Computed values

MgCdVO$_4$ in #8 by HSE12 => VRH shear modulus G 48.99 GPa, aggregate Young's modulus Y (VRH) 131.1 GPa, highest phonon frequency at q = 0 for the cell used in the calculation 765.7 cm^-1, maximum spin magnetic moment on a single atom 0.846 μ_B, Hill-averaged Poisson ratio 0.338, polycrystalline longitudinal sound velocity 6.385 km s⁻¹
ordered In$_{1.5}$Ga$_{1.5}$N$_2$As in #156 by PBEsol => VRH shear modulus G 31.98 GPa, aggregate Young's modulus Y (VRH) 86.89 GPa, elastic stiffness c11 148.2 GPa, elastic stiffness c12 71.16 GPa, elastic stiffness c13 76.98 GPa, elastic stiffness c33 180.4 GPa
ordered Cd$_{0.2}$Zn$_{0.8}$Te in #160 by PET-OMAD-S (machine-learned potential) => VRH shear modulus G 20.75 GPa, aggregate Young's modulus Y (VRH) 54.14 GPa, elastic stiffness c11 74.34 GPa, elastic stiffness c12 34.78 GPa, elastic stiffness c13 27.01 GPa, elastic stiffness c33 89.49 GPa
CdZn6Te7 in R3m by Stillinger-Weber (force field) => VRH shear modulus G 20.24 GPa, aggregate Young's modulus Y (VRH) 53.55 GPa, elastic stiffness c11 81.77 GPa, elastic stiffness c12 37.69 GPa, elastic stiffness c13 34.00 GPa, elastic stiffness c33 78.51 GPa
Sc2SeS in R-3m by PET-OMat-S (machine-learned potential) => VRH shear modulus G 42.94 GPa, aggregate Young's modulus Y (VRH) 110.5 GPa, elastic stiffness c11 137.5 GPa, elastic stiffness c12 56.71 GPa, elastic stiffness c13 63.80 GPa, elastic stiffness c33 135.6 GPa
Sc$_2$N in #166 by PET-OMat-S (machine-learned potential) => VRH shear modulus G 44.70 GPa, aggregate Young's modulus Y (VRH) 115.3 GPa, structural energy difference relative to the P63mc form 0.52 meV per atom, Hill-averaged Poisson ratio 0.290, polycrystalline longitudinal sound velocity 6.531 km s⁻¹, shear sound speed (polycrystalline) 3.550 km s⁻¹
Ra4S3O in C2/m by PBEsol => VRH shear modulus G 17.02 GPa, aggregate Young's modulus Y (VRH) 45.13 GPa, highest phonon frequency at q = 0 for the cell used in the calculation 265.7 cm^-1, ΔH$_{mix}$ relative to RaO (P63/mmc) and RaS (P63/mmc) 80.18 meV per atom, Hill-averaged Poisson ratio 0.326, polycrystalline longitudinal sound velocity 3.096 km s⁻¹
ordered KAgSe$_{0.5}$Te$_{0.5}$ in #187 by N12 => VRH shear modulus G 14.30 GPa, aggregate Young's modulus Y (VRH) 36.22 GPa, elastic stiffness c11 71.65 GPa, elastic stiffness c12 36.31 GPa, elastic stiffness c13 9.79 GPa, elastic stiffness c33 24.32 GPa